Computed values

| formula | space group | case | functional | remark | result |
|---|---|---|---|---|---|
| beta-Ga₂O₃ | - | point defect Fe_Ga, octahedral Ga site, charge state +1, 2 unpaired electrons, no free-carrier scattering, 1×10²⁰ cm⁻³, 300 K, RTA | HSE06 (partly with r2SCAN force constants) + T-matrix and Boltzmann transport | the same calculation in r2SCAN missed its lab check on dopants that give free carriers; the defect's scattering is probably a little low; leaves out scattering by the defect's spin or reorientation; the change in the bonds probably reaches beyond the atoms calculated | phonon frequency (below which 50% of the heat is carried) 2.2 THz; phonon mean free path (below which 50% of the heat is carried) 76 nm |
| Si dangling bond (three C back bonds) near the interface of SiO₂ with the polar faces of 4H-SiC | - | 0.8 Å into the 4H-SiC from interface 1, the Si face, (0001), of 4H-SiC against SiO2, total charge 0, reaction: Si• + H2S → Si-SH + H | DFT (r2SCAN) | one path at one site in one model; the end is hardly a minimum; more than one step, with one saddle converged; not checked against measurements | reverse barrier 0.02 eV |
| gallium zinc oxide (amorphous, 1 Ga per 2 Zn) | - | O atom (bonded to 1 Ga and 2 Zn; 2.09 Å from the defect) at interstitial H (charge -1; as a hydroxyl; nearest metals Ga at 2.3 Å, Zn at 2.4 Å, Zn at 2.6 Å, Zn at 2.7 Å and Zn at 3.0 Å) | LAK on r2SCAN geometries | such values missed their lab check; a learned potential made the glass; metals trap two of the electrons, and in HSE06 such forms are almost never as stable as charge +1; includes a lasting rearrangement of the glass | quadrupole coupling C_Q of ¹⁷O -4.25 MHz |
| gaseous SiMe2(OMe)2 | - | name: dimethoxydimethylsilane | binary-encounter-Bethe (BEB) theory on G0W0 levels//ωB97X-D3(BJ) | this method missed its lab check | peak total electron-impact ionization cross section 18.8 Å² |
| an antiparallel bilayer of MgBr2 on GaSe in AbbA BaC stacking | - | sites lettered from the bottom, anions in capitals, strained to a common lattice | HSE06 on r2SCAN+rVV10 geometries | not checked against measurements | calculated band gap 2.79 eV |
| the reaction RuH2(PF3)3* → RuH(PF3)3* + H* on Al/Ru-terminated RuAl(110) | - | - | optB88-vdW//rev-vdW-DF2 | the same calculation in rev-vdW-DF2 missed its lab check | activation barrier from the adsorbed reactant 0.02 eV |
| Sb replacing Si at the NiSi₂(111)/TiN(111) coincidence interface (Si-terminated NiSi₂, Ti-terminated TiN) | - | 1 solute per 0.88 nm², 7:12 surface unit cell match, twist angle 10.9°, TiN strain -2.8% and -2.8% | DFT (PBEsol) | the same calculation in r2SCAN missed its lab check; an idealized interface, with no sites tried inside the TiN; the conductor would break within itself first | Rice-Wang change in the work of separation per solute atom (negative if embrittling) (solute on the NiSi2 fracture surface) -1.28 eV |
| α-Al2O3 | R-3c | Sc on Al's site, charge +1, spin 1/2, about C1 symmetry, nucleus: Al with 5 O at 1.78 to 1.97 Å, 2.4 Å from the atom with the most spin | r2SCAN on HSE06 geometries | - | quadrupole coupling eQVzz/h of ²⁷Al 5.94 MHz; net spin on the atom (in its Voronoi cell) 0.000 electrons |
| MgO | - | Na_Mg–Li_Mg complex, charge 0, spin 1, about C2v symmetry, nucleus: Mg with 6 O at 2.07 to 2.15 Å, 2.15 Å from the atom with the most spin, mean of 4 alike | r2SCAN on HSE06 geometries | HSE06, which gave the structure, may spread the hole too far | quadrupole coupling eQVzz/h of ²⁵Mg 2.32 MHz; net spin on the atom (in its Voronoi cell) -0.006 electrons |
| bare (100)-oriented germanium surface with asymmetric dimers in a primitive (2×2) pattern | - | surface Ge atom (bonded to H and 3 Ge; 0.7 Å below the adsorbate-free surface's top heavy atom) beside intact adsorbed SiHMe3, areal coverage of 0.78 per square nanometer | r2SCAN+rVV10 | - | bond length Ge-H 1.81 Å; shortest bond length Ge-Ge 2.46 Å; longest bond length Ge-Ge 2.57 Å |
| Ge on Hf's site in a stack of monoclinic HfO2(010) between Mo(110) electrodes with 5.6 more O per nm² | - | 2.8 Å from the electrode's outer plane at interface 1, at a site bonded to 7 O, 9.4×10¹³ per cm² | DFT (r2SCAN) | one site in one model; includes another atom's leaving its site; another form of the defect shifts it differently; only its sign was checked against measurements | shift of the electron barrier (positive if the effective work function rises) 0.37 eV |
| WBr₅* on Si-terminated tetragonal WSi₂(112) with H* preadsorbed at 7.2 nm⁻² | - | slab cell with a surface area of 1.24 nm² | rev-vdW-DF2 | the layer rearranges into a higher form than its reference, and a lower one may exist | shortest bond from adsorbate W to surface Si 2.52 Å; shortest bond from adsorbate Br to surface Si 2.32 Å; longest W-Br bond length within the adsorbate 2.98 Å |
| zinc-blende AlAs | F-43m | Zn migration by the vacancy mechanism, path: the lowest for long-range travel, on Al's site, paired with a vacancy of Al, charge -4 | DFT (PBEsol) | the pair may not be bound; a rival form or path lies close; not checked against measurements | migration volume (positive if pressure raises the barrier) 0.6 Å³; slope of the migration barrier with tensile biaxial strain in the (001) plane (minimum over orientations) -36 meV/%; slope of the migration barrier with tensile biaxial strain in the (001) plane (maximum over orientations) 63 meV/%; slope of the migration barrier with tensile strain under uniaxial stress along [110] (minimum over orientations) -21 meV/%; slope of the migration barrier with tensile strain under uniaxial stress along [110] (maximum over orientations) 41 meV/% |
| gas-phase abstraction NbH3Cp2 + O → NbH2Cp2 + OH | - | - | ωB97X-D3(BJ) | - | reaction entropy at 298 K and 1 bar 31.7 J/(mol K); zero-point contribution to the reaction enthalpy -3.9 kJ/mol |
| S₂W | - | sulfur recoil atom, 2H, 3-fold W-coordinated PKA, 150 atoms, T = 0 K, r2SCAN+rVV10 lattice constants, PKA direction [-0.11 -0.89 1 -0.55] at 104° to a bond, impact parameter 1.1 Å on the S atom 4.7 Å ahead | r2SCAN molecular dynamics | not checked against measurements | energy stored in the relaxed damage (after a recoil of 15.7 eV) 7.23 eV; energy stored in the relaxed damage (after a recoil of 17.2 eV) 7.23 eV |
| hydroxylated wurtzite ZnO(0001), with 5.6 bridging OH per nm² | - | surface O atom (bonded to H and 2 Zn; accepting an H bond from O; 0.2 Å above the adsorbate-free surface's top heavy atom; one of 2 alike) beside reacted AlCl3 (split into AlCl2 (on O and Zn) and Cl (on Zn)), coverage 0.92 per nm² | PBEsol ΔSCF on r2SCAN+rVV10 geometries | its lab check passed, but had no case like this; the slab has an unscreened polarization field; the slab's own field lowers the top's lines by roughly 0.2 eV against the substrate's; other products may be lower | core-level O 1s binding energy (from the vacuum level of the adsorbate-free surface, calibrated to one measured line) 534.48 eV; core-level O 1s binding-energy shift (relative to the substrate's own line) 0.95 eV |
| missing O atom near the interface of a HfO₂ film on Ge(001) | - | lower Ge(001)/a-HfO₂ interface (interface 2), 2.3 Å into the a-HfO₂, site bonded to 3 Hf | HISS | one site in one model; shallow levels aren't counted; a lower structure may be missing | stable charge across the gap of Ge 2 e |
| adsorbate-free θ-phase TaN(0001) ending in Ta | - | etch step CHF3(g) → CF (on 3 Ta) + F (on 1 Ta) + F (on 3 Ta) + H (on 1 Ta), where that H hasn't left its own atom, but only leans on the surface (CHF3 breaking its C-F bond), 0.89 nm² slab cell | r2SCAN+rVV10 | not checked against measurements; a structure isn't fully relaxed; the surface is metastable, as it has a lower form | activation barrier (from the adsorbed state) 0.64 eV; reverse barrier 5.81 eV; overall barrier (largest rise from any state to a later one) 0.64 eV |
| hexagonal La2O3 | P-3m1 | Cu on La's site, net spin 2 μB at charge +2 and 1 μB at charge +1 | DFT (r2SCAN) | it has rearranged away from the named sites; the same atoms are lower as another defect; one charge would lose its carrier to a band; the host also self-traps holes; such energies were too low in their lab check | vertical photoionization energy (hole release from charge +2) 0.42 eV |
| amorphous 1:2:1 indium-gallium-zinc oxide | - | O atom (bonded to 1 In, 2 Ga and 1 Zn; 3.57 Å from the defect) at interstitial H (charge -1; as H on metal; nearest metals Ga at 1.6 Å, Ga at 2.7 Å, Ga at 2.9 Å, Zn at 3.2 Å and Zn at 3.4 Å) | HSE06 on r2SCAN geometries | such values missed their lab check; a learned potential made the glass; usually not the lowest form at this charge | quadrupole coupling C_Q of ¹⁷O -1.23 MHz |
| interstitially incorporated Re in amorphous Zr₄₁Si₁₁N₄₈ | - | relaxed from the largest voids, site-averaged | PBEsol on r2SCAN geometries | not checked against measurements; a learned potential made the glass | solution energy (against bulk Re) 1.39 eV |
| reaction TiCpCl3* → Ti(cyclo[CCHCHCHCH])Cl3* + H* on Si/Ti-terminated C54-TiSi2(131) (axes a < b < c) | - | - | harmonic transition-state theory on RPBE//rev-vdW-DF2 | the barrier may be too low, as DFT didn't follow the whole path; a much lower path may exist; it probably has a faster way to split | log10 of the forward rate constant in s⁻¹ (200 °C) -1.3; log10 of the forward rate constant in s⁻¹ (300 °C) 1.1; log10 of the forward rate constant in s⁻¹ (400 °C) 2.7; log10 of the reaction probability per collision from the gas (300 °C) -9.4 |
| Al(111) clean surface | - | reaction SiH4 → SiH3* + H* (dissociative adsorption), in-plane supercell area 1.10 nm² | r2SCAN+rVV10 | - | zero-point correction to the activation barrier (from the adsorbed state) -0.07 eV; zero-point correction to the transition-state energy (relative to the separated reactants) -0.05 eV; zero-point correction to the adsorption energy before reaction 0.02 eV; zero-point correction to the reaction energy (from the separated reactants to the product) -0.05 eV |
| single Sn adatom at a close-packed step on vicinal W(110) | - | - | transition-state theory on r2SCAN+rVV10 | this method missed its lab check on barriers; the slab's magnetism may be an artefact | rate per path of hopping along the step's foot (25 °C) 160000 s⁻¹; rate per path of hopping along the step's foot (100 °C) 4.3e+06 s⁻¹; rate per path of hopping along the step's foot (250 °C) 1.8e+08 s⁻¹; rate per path of hopping along the step's foot (400 °C) 1.4e+09 s⁻¹ |
| silicon (100)-(2×1) with each dimer atom bonded to one chlorine, after 3.4 per nm² of the chlorine is replaced by fluorine | - | one impact of a neutral 25 eV Ar atom, normal incidence aimed 1.55 Å from F and 1.89 Å from Si, the first 1.5 Å above the top and the second at the top, slab at 0 K, host's highest atom as depth zero with negative values above it | r2SCAN molecular dynamics | one trajectory, not a mean | depth of the projectile (at 1.2 fs) -4.55 Å; depth of the projectile (at 7.1 fs) -3.90 Å; depth of the projectile (at 13 fs) -3.26 Å; depth of the projectile (at 19 fs) -2.62 Å; depth of the projectile (at 25.2 fs) -2.00 Å; depth of the projectile (at 31.8 fs) -1.38 Å |
| gaseous MoPhCl5 | - | name: pentachloro(phenyl)molybdenum | binary-encounter-Bethe (BEB) theory on G0W0 levels//ωB97X-D3(BJ) | not checked against measurements | peak total electron-impact ionization cross section 36.7 Å²; electron energy at the peak of the ionization cross section 69 eV |
| uncoated AlN(101̄0) substrate | - | ordered monolayer of the phosphonic acid C2H7O3P (R-PO(OH)2 → RPO3H* + H*, R = ethyl, H* on a surface anion), 2.59 molecules per square nanometre, with 2 in the computational cell | optB88-vdW on rev-vdW-DF2 geometries | this kind of calculation missed its lab check; such changes were mostly too negative; protons moved, so the layer isn't quite the equation's product | change in work function on coating (the step in the vacuum level, with no band bending) 0.61 eV |
| β-Si3N4(0001) with 6.0 NH2 and 6.0 NH per nm² | - | band of the bend of NH bonded to two Si (the higher in wavenumber of 2 such; one mode per cell) at the reacting site before the step N-H* + Ru(EtCp)(dmpd) → N-Ru(EtCp)* + Hdmpd (dmpd = 2,4-dimethylpentadienyl), 1.5 nm² cell | r2SCAN+rVV10 | not checked against measurements | infrared intensity (per cell, field normal to the surface) 9.4 km/mol |
| gallium zinc oxide (amorphous, 1 Ga per 5 Zn) | - | Zn atom (with a share of the trapped electrons; neighbours O at 1.98, 2.04 and 2.09 Å; nearest metal Zn at 2.44 Å; 2.46 Å from the defect) at interstitial H (charge -1; as a hydroxyl; nearest metals Zn at 2.4 Å, Zn at 2.5 Å, Zn at 2.5 Å, Zn at 2.8 Å and Zn at 3.1 Å) | DFT (r2SCAN) | a learned potential made the glass; it may ionize in a larger cell; metals trap two of the electrons, and in HSE06 such forms are almost never as stable as charge +1 | gain of s electrons in the atom's sphere (relative to the same atom without the defect) 0.12 |
| gas-phase dissociative electron attachment e⁻ + MoCpF2 → MoCpF⁻ + F | - | - | CCSD(T)//ωB97X-D3(BJ) | not checked against measurements; a ground state's spin is unsure | thermochemical threshold energy at 0 K 4.05 eV |
| monoclinic HfO2 | P21/c | Mn on Hf's site, charge -2, 5 unpaired electrons, no free-carrier scattering, 1e20 defects/cm³, 300 K, relaxation-time approximation | r2SCAN + T-matrix and Boltzmann transport | this method missed its lab check on dopants that give free carriers; the defect's scattering is probably a little low; leaves out scattering by the defect's spin or reorientation; the host's anharmonic force constants fit less well than usual | phonon frequency (below which 50% of the heat is carried) 2.2 THz; phonon mean free path (below which 50% of the heat is carried) 39 nm |
| gaseous Ru(O2CH)3 | - | name: tris(formato)ruthenium | G0W0@ωB97X-D3(BJ)//ωB97X-D3(BJ) | not checked against measurements | binding energy of occupied level 1 (counted from the highest, with levels of like energy grouped) 9.6 eV; binding energy of occupied level 2 (counted from the highest, with levels of like energy grouped) 10.0 eV; binding energy of occupied level 3 (counted from the highest, with levels of like energy grouped) 10.3 eV; binding energy of occupied level 4 (counted from the highest, with levels of like energy grouped) 11.6 eV; binding energy of occupied level 5 (counted from the highest, with levels of like energy grouped) 12.0 eV; binding energy of occupied level 6 (counted from the highest, with levels of like energy grouped) 12.1 eV |